{"compound": "tetragonal scandium iron carbide (ScFeC2)", "space_group": "P4/nmm", "system": "(100) face, 6.6-Å-thick slab", "method": "SevenNet-0 (machine-learned potential)", "γ_surf [J/m^2]": 1.79}
{"compound": "tetragonal titanium telluride (Ti3Te2)", "space_group": "I4/mmm", "system": "freestanding sheet, 2-layer stack", "method": "mBEEF", "work function φ [eV]": 4.34}
{"compound": "trigonal Cs-Rb-K-Bi compound Cs3RbK2Bi2", "space_group": "P3m1", "system": "neutral missing K atom (3-fold site), simulation box of 32 atoms", "method": "vdW-DF3-opt1", "calculated HOMO-LUMO energy gap ΔE_HL [eV]": 0.000}
{"compound": "Ta-Cu compound TaCu5", "system": "(101)-oriented slab, t_film ≈ 10 Å, surface ∥ parent {301}_tet, Pt replacing the outermost Cu", "method": "PBEsol", "DOS near E_F (about ±0.2 eV) [states/eV per atom]": 0.495}
{"compound": "rhombohedral beryllium mercury zinc sulfide (BeHgZn2S4)", "space_group": "R3m", "system": "(11-20) face, 3.8-Å-thick slab", "method": "r²SCAN", "ionization energy [eV]": 6.47}
{"compound": "monoclinic Pb3Sn2Se2Te3(100)", "space_group": "C2/m", "system": "6.4-Å-thick slab", "method": "r²SCAN", "ionization energy [eV]": 4.54}
{"compound": "monoclinic cesium vanadium selenide (CsVSe2)", "space_group": "C2/c", "system": "(001) face, 10.6-Å-thick slab", "method": "PBEsol", "γ_surf [J/m^2]": 0.57}
{"compound": "orthorhombic strontium vanadium oxide (SrV2O5)", "space_group": "Pmmn", "system": "Fe dopant on a vanadium site, 1 of 8 replaced", "method": "vdW-DF2", "remark": "doubtful: the moment doesn't fit the electron count, so bands are partly filled on this k-mesh", "total spin moment m_s of the cell [μB]": 3.321, "largest on-site spin moment [μB]": 3.609}